LAK with a full core hole on r2SCAN geometries run on amorphous In-Ga-Zn oxide (In:Ga:Zn = 1:1:2), O atom (neighbours Ga at 1.84 Å (which has 4 O), Ga at 1.88 Å (4 O), Zn at 1.95 Å (4 O)), defect-free, quenched sample 7, 1 eV broadening, energy scale calibrated to ZnO's measured peak (remark: such values missed their lab check; a learned potential made the glass) finished: oxygen K-edge photoabsorption onset (defined by σ reaching 0.25 Mb) = 532.43 eV, O K-edge absorption centroid position in the 528–548 eV window = 538.70 eV, position of the 1st of 2 absorption peaks at the O K edge = 534.6 eV, O K-edge absorption peak energy (2nd of 2 peaks) = 540.8 eV
r2SCAN with a full core hole run on amorphous InGaZnO4 (cooled at 270 K/ps), O atom (neighbours Ga at 1.93 Å (which has 5 O), Zn at 2.03 Å (5 O), In at 2.12 Å (6 O), In at 2.28 Å (6 O)), defect-free, quenched sample 5, rearranged to a lower form, 1 eV broadening, energy scale calibrated to ZnO's measured peak (remark: such values missed their lab check; a learned potential made the glass) finished: oxygen K-edge photoabsorption onset (defined by σ reaching 0.25 Mb) = 532.28 eV, O K-edge absorption centroid position in the 528–548 eV window = 538.54 eV, position of the 1st of 2 absorption peaks at the O K edge = 534.3 eV, O K-edge absorption peak energy (2nd of 2 peaks) = 539.6 eV
LAK with a full core hole on r2SCAN geometries run on amorphous In-Ga oxide (In:Ga = 3:1), O atom (neighbours Ga at 1.81 Å (which has 4 O), In at 2.09 Å (6 O), In at 2.13 Å (5 O)), defect-free, quenched sample 6, 1 eV broadening, energy scale calibrated to ZnO's measured peak (remark: such values missed their lab check; a learned potential made the glass) finished: oxygen K-edge photoabsorption onset (defined by σ reaching 0.25 Mb) = 532.21 eV, O K-edge absorption centroid position in the 528–548 eV window = 538.80 eV, position of the 1st of 5 absorption peaks at the O K edge = 533.8 eV, O K-edge absorption peak energy (2nd of 5 peaks) = 535.9 eV, energy position of peak 3 of 5 in the O K-edge absorption spectrum = 539.4 eV, O K-edge XAS peak position (4th of 5 peaks) = 542.0 eV
r2SCAN with a full core hole run on amorphous indium-zinc oxide (1:2 In:Zn), O atom (neighbours Zn at 1.87 Å (which has 3 O), Zn at 1.99 Å (4 O), Zn at 2.00 Å (4 O), Zn at 2.03 Å (4 O); 2.8 Å from the defect) at an O vacancy (charge +2; the missing O was bonded to 1 In and 3 Zn; nearest metals Zn at 1.6 Å, Zn at 2.2 Å, Zn at 2.2 Å, In at 3.2 Å and In at 3.3 Å), 1 eV broadening, energies calibrated against the measured ZnO peak (remark: such values missed their lab check; a learned potential made the glass; includes a lasting rearrangement of the glass) finished: oxygen K-edge photoabsorption onset (defined by σ reaching 0.25 Mb) = 532.23 eV, O K-edge absorption centroid position in the 528–548 eV window = 538.62 eV, position of the 1st of 4 absorption peaks at the O K edge = 534.1 eV, O K-edge absorption peak energy (2nd of 4 peaks) = 536.9 eV, energy position of peak 3 of 4 in the O K-edge absorption spectrum = 542.4 eV, O K-edge XAS peak position (4th of 4 peaks) = 547.4 eV
LAK with a full core hole on r2SCAN geometries run on amorphous In-Ga-Zn oxide (In:Ga:Zn = 1:3:2), O atom (neighbours Ga at 1.92 Å (which has 4 O), Ga at 2.02 Å (4 O), Zn at 2.04 Å (4 O), Zn at 2.14 Å (4 O)), defect-free, quenched sample 8, 1 eV broadening, energy scale calibrated to ZnO's measured peak (remark: such values missed their lab check; a learned potential made the glass) finished: oxygen K-edge photoabsorption onset (defined by σ reaching 0.25 Mb) = 532.80 eV, O K-edge absorption centroid position in the 528–548 eV window = 538.24 eV, position of the 1st of 2 absorption peaks at the O K edge = 534.5 eV, O K-edge absorption peak energy (2nd of 2 peaks) = 544.6 eV
LAK with a full core hole on r2SCAN geometries run on amorphous gallium-zinc oxide (2:1 Ga:Zn), O atom (neighbours Ga at 1.80 Å (which has 4 O), Zn at 1.92 Å (4 O), Zn at 1.93 Å (5 O)), defect-free, melt-quenched sample 2, broadened by 1 eV, energy scale aligned to the experimental peak of ZnO (remark: such values missed their lab check; a learned potential made the glass) finished: oxygen K-edge photoabsorption onset (defined by σ reaching 0.25 Mb) = 532.06 eV, O K-edge absorption centroid position in the 528–548 eV window = 538.52 eV, position of the 1st of 2 absorption peaks at the O K edge = 537.2 eV, O K-edge absorption peak energy (2nd of 2 peaks) = 546.5 eV
r2SCAN with a full core hole run on amorphous indium-zinc oxide (1:5 In:Zn), O atom (neighbours Zn at 1.95 Å (which has 4 O), Zn at 1.98 Å (4 O), In at 2.13 Å (5 O), In at 2.28 Å (5 O); 2.48 Å from the defect) at an O vacancy (charge 0; the missing O was bonded to 2 In and 2 Zn; nearest metals Zn at 1.7 Å, In at 1.9 Å, In at 2.3 Å, Zn at 2.3 Å and Zn at 2.9 Å), 1 eV broadening, energies calibrated against the measured ZnO peak (remark: such values missed their lab check; a learned potential made the glass; it may ionize in a larger cell) finished: oxygen K-edge photoabsorption onset (defined by σ reaching 0.25 Mb) = 531.69 eV, O K-edge absorption centroid position in the 528–548 eV window = 538.50 eV, position of the 1st of 2 absorption peaks at the O K edge = 533.8 eV, O K-edge absorption peak energy (2nd of 2 peaks) = 542.3 eV
r2SCAN with a full core hole run on amorphous indium-zinc oxide (2:1 In:Zn), mean spectrum of 8 random O atoms, defect-free, melt-quenched sample 4, broadened by 1 eV, energy scale aligned to the experimental peak of ZnO (remark: such values missed their lab check; a learned potential made the glass) finished: oxygen K-edge photoabsorption onset (defined by σ reaching 0.25 Mb) = 531.54 eV, O K-edge absorption centroid position in the 528–548 eV window = 538.28 eV, position of the 1st of 2 absorption peaks at the O K edge = 533.4 eV, O K-edge absorption peak energy (2nd of 2 peaks) = 537.9 eV
r2SCAN with a full core hole run on amorphous indium-zinc oxide (1:3 In:Zn), O atom (neighbours Zn at 1.86 Å (which has 3 O), Zn at 1.95 Å (4 O), Zn at 2.02 Å (4 O), Zn at 2.12 Å (5 O); 2.69 Å from the defect) at an O vacancy (charge +2; the missing O was bonded to 1 In and 3 Zn; nearest metals Zn at 2.2 Å, Zn at 2.4 Å, Zn at 2.4 Å, In at 2.6 Å and Zn at 3.1 Å), 1 eV broadening, energies calibrated against the measured ZnO peak (remark: such values missed their lab check; a learned potential made the glass) finished: oxygen K-edge photoabsorption onset (defined by σ reaching 0.25 Mb) = 531.44 eV, O K-edge absorption centroid position in the 528–548 eV window = 539.15 eV, position of the 1st of 5 absorption peaks at the O K edge = 534.3 eV, O K-edge absorption peak energy (2nd of 5 peaks) = 537.8 eV, energy position of peak 3 of 5 in the O K-edge absorption spectrum = 540.7 eV, O K-edge XAS peak position (4th of 5 peaks) = 543.2 eV
LAK with a full core hole on r2SCAN geometries run on amorphous mixed oxide of indium, gallium and zinc in the atomic proportions 3:1:1, O atom (of a hydroxyl; neighbours In at 2.17 Å (which has 5 O), In at 2.37 Å (6 O), In at 2.55 Å (6 O); H at 0.993 Å; 0.99 Å from the defect) at interstitial H (charge +1; as a hydroxyl; nearest metals In at 2.4 Å, Zn at 2.6 Å, In at 2.6 Å, In at 2.9 Å and Ga at 3.0 Å), 1 eV broadening, energies calibrated against the measured ZnO peak (remark: such values missed their lab check; a learned potential made the glass) finished: oxygen K-edge photoabsorption onset (defined by σ reaching 0.25 Mb) = 532.79 eV, O K-edge absorption centroid position in the 528–548 eV window = 539.14 eV, position of the 1st of 2 absorption peaks at the O K edge = 538.2 eV, O K-edge absorption peak energy (2nd of 2 peaks) = 546.0 eV
r2SCAN with half a core hole run on amorphous gallium-zinc oxide (1:5 Ga:Zn), O atom (neighbours Zn at 1.96 Å (which has 4 O), Zn at 1.97 Å (4 O), Zn at 1.97 Å (4 O), Zn at 2.00 Å (4 O)), defect-free cell from quench 7, reconstructed into a lower-energy geometry, 1 eV spectral smearing, energy scale anchored to the experimental peak of ZnO (remark: such values missed their lab check; a learned potential made the glass) finished: oxygen K-edge photoabsorption onset (defined by σ reaching 0.25 Mb) = 531.93 eV, O K-edge absorption centroid position in the 528–548 eV window = 538.83 eV, position of the 1st of 3 absorption peaks at the O K edge = 534.4 eV, O K-edge absorption peak energy (2nd of 3 peaks) = 537.4 eV, energy position of peak 3 of 3 in the O K-edge absorption spectrum = 540.5 eV
LAK with a full core hole on r2SCAN geometries run on amorphous indium-zinc oxide (1:1 In:Zn), O atom (neighbours Zn at 1.94 Å (which has 4 O), Zn at 2.04 Å (4 O), In at 2.17 Å (6 O), In at 2.45 Å (4 O); 3.85 Å from the defect) at an O vacancy (charge 0; the missing O was bonded to 1 In and 2 Zn; nearest metals Zn at 1.7 Å, In at 1.8 Å, Zn at 2.3 Å, Zn at 3.4 Å and Zn at 3.5 Å), 1 eV broadening, energies calibrated against the measured ZnO peak (remark: such values missed their lab check; a learned potential made the glass; the structure isn't a minimum in HSE06) finished: oxygen K-edge photoabsorption onset (defined by σ reaching 0.25 Mb) = 531.52 eV, O K-edge absorption centroid position in the 528–548 eV window = 538.19 eV, photon energy hν of the single maximum in the O K-edge photoabsorption cross-section = 534.4 eV
LAK with a full core hole on r2SCAN geometries run on amorphous mixed oxide of indium, gallium and zinc in the atomic proportions 1:2:1, O atom (of a hydroxyl; neighbours Ga at 1.95 Å (which has 5 O), Zn at 1.97 Å (4 O); H at 0.990 Å; 0.99 Å from the defect) at interstitial H (charge +1; as a hydroxyl; nearest metals Zn at 2.2 Å, Zn at 2.6 Å, Ga at 2.7 Å, Ga at 2.8 Å and In at 2.9 Å), 1 eV broadening, energies calibrated against the measured ZnO peak (remark: such values missed their lab check; a learned potential made the glass) finished: oxygen K-edge photoabsorption onset (defined by σ reaching 0.25 Mb) = 533.82 eV, O K-edge absorption centroid position in the 528–548 eV window = 539.69 eV, position of the 1st of 2 absorption peaks at the O K edge = 536.4 eV, O K-edge absorption peak energy (2nd of 2 peaks) = 539.7 eV
LAK with a full core hole on r2SCAN geometries run on amorphous gallium-zinc oxide (1:2 Ga:Zn), O atom (of a hydroxyl; neighbours Zn at 1.97 Å (which has 4 O), Zn at 2.07 Å (4 O), Zn at 2.08 Å (4 O); H at 0.973 Å; 0.97 Å from the defect) at interstitial H (charge +1; as a hydroxyl; nearest metals Zn at 2.5 Å, Zn at 2.5 Å, Zn at 2.5 Å, Zn at 2.8 Å and Zn at 2.8 Å), 1 eV broadening, energies calibrated against the measured ZnO peak (remark: such values missed their lab check; a learned potential made the glass) finished: oxygen K-edge photoabsorption onset (defined by σ reaching 0.25 Mb) = 534.18 eV, O K-edge absorption centroid position in the 528–548 eV window = 539.22 eV, position of the 1st of 4 absorption peaks at the O K edge = 536.0 eV, O K-edge absorption peak energy (2nd of 4 peaks) = 538.5 eV, energy position of peak 3 of 4 in the O K-edge absorption spectrum = 541.3 eV, O K-edge XAS peak position (4th of 4 peaks) = 544.5 eV
r2SCAN with a full core hole run on amorphous mixed oxide of indium, gallium and zinc in the atomic proportions 5:1:3, O atom (neighbours Zn at 1.90 Å (which has 4 O), In at 2.07 Å (5 O), In at 2.11 Å (5 O); 2.89 Å from the defect) at an O vacancy (charge +2; the missing O was bonded to 3 In and 1 Zn; nearest metals Zn at 2.1 Å, In at 2.5 Å, In at 2.6 Å, In at 2.8 Å and Zn at 3.1 Å), 1 eV broadening, energies calibrated against the measured ZnO peak (remark: such values missed their lab check; a learned potential made the glass; includes a lasting rearrangement of the glass) finished: oxygen K-edge photoabsorption onset (defined by σ reaching 0.25 Mb) = 531.07 eV, O K-edge absorption centroid position in the 528–548 eV window = 538.58 eV, position of the 1st of 6 absorption peaks at the O K edge = 532.4 eV, O K-edge absorption peak energy (2nd of 6 peaks) = 535.0 eV, energy position of peak 3 of 6 in the O K-edge absorption spectrum = 537.3 eV, O K-edge XAS peak position (4th of 6 peaks) = 538.9 eV
r2SCAN with a full core hole run on amorphous indium-gallium oxide (1:2 In:Ga), O atom (neighbours Ga at 1.88 Å (which has 4 O), Ga at 1.94 Å (4 O), In at 2.23 Å (6 O), In at 2.31 Å (6 O)), defect-free, melt-quenched sample 3, broadened by 1 eV, energy scale aligned to the experimental peak of ZnO (remark: such values missed their lab check; a learned potential made the glass) finished: oxygen K-edge photoabsorption onset (defined by σ reaching 0.25 Mb) = 533.04 eV, O K-edge absorption centroid position in the 528–548 eV window = 538.47 eV, position of the 1st of 2 absorption peaks at the O K edge = 534.5 eV, O K-edge absorption peak energy (2nd of 2 peaks) = 537.4 eV